Calculated properties

W6Ta5Hf(001) surface in No. 71, film thickness 13.7 Å by r2SCAN -> density of states within about 0.2 eV of the Fermi level 0.918 states/eV per atom
CoIrSc2 in No. 225, neutral vacancy on the Co sublattice (VCo), supercell size: 32 atoms by PBEsol+DMFT -> largest lasting moment of a d shell in the paramagnet 0.444 μB, largest instantaneous moment of a d shell 1.473 μB
Ni8Mo(100) surface in No. 139, film thickness 3.7 Å by PBEsol+SOC -> density of states within about 0.2 eV of the Fermi level 1.609 states/eV per atom, largest spin moment on one atom 0.639 μB, largest orbital moment on one atom, in size 0.069 μB
Sr2Au3Zn4Sn in P-4m2, Ba substituting for Sr, 25% Ba by PBEsol -> density of states within about 0.4 eV of the Fermi level 0.457 states/eV per atom
NiIr4 in No. 166 by MACE-MPA-0 (machine-learned potential) -> formation energy 0.02 eV/atom
WNb3(0001) surface in No. 166, film thickness 4.6 Å by HSE06 (remark: doubtful: it includes the strain energy of another functional's geometry) -> surface energy 2.86 J/m2
Ni4Co2La3(010) surface in No. 12, film thickness 5.9 Å by r2SCAN -> density of states within about 0.2 eV of the Fermi level 0.528 states/eV per atom, spin polarisation near the Fermi level -30.93 %, largest spin moment on one atom 1.776 μB
TaV3Te8 in R-3m by MACE-MPA-0 (machine-learned potential) (remark: doubtful: it includes the strain energy of another functional's geometry) -> formation energy -0.34 eV/atom
Sr8Sb5Te in No. 82, substitutional Ba on the Sr site (BaSr) (site 1 of 2), substituted fraction x = 1/16 by PBEsol -> density of states within about 0.4 eV of the Fermi level 0.552 states/eV per atom
MnCaF6 in No. 149, substitutional La on the Ca site (LaCa), substituted fraction x = 1/6 by PBEsol -> substitution energy -1.26 eV
Ni3CoZr2Ge3 in No. 38 by HSE12s -> computed band gap 0.00 eV
Zr2S3Te in No. 12, substitutional As on the S site (AsS) (site 2 of 3), substituted fraction x = 1/18 by HSE06+D3(BJ) -> computed gap between filled and empty levels 0.000 eV
SnPb3S2Se2 in No. 12 by r2SCAN -> lattice constant a 7.391 Å, lattice constant b 4.268 Å, lattice constant c 14.16 Å, density 7.266 g/cm³, mean distance to the nearest neighbour 3.002 Å, mean distance from S to its 6 nearest neighbours 2.969 Å
Np in Pnma, (001) surface, 3.5 Å film by r2SCAN -> density of states within about 0.2 eV of the Fermi level 3.304 states/eV per atom
AuCu8, (101) film, about 10 Å thick ({311} on the underlying cubic axes), with Pd for the outermost Cu by r2SCAN -> density of states within about 0.2 eV of the Fermi level 0.360 states/eV per atom
In3Cu8Ag in No. 8, neutral vacancy on the In sublattice (VIn) (next to 3 Ag, 12 Cu and 1 In), supercell size: 36 atoms by HSE06 -> density of states within about 0.4 eV of the Fermi level 0.294 states/eV per atom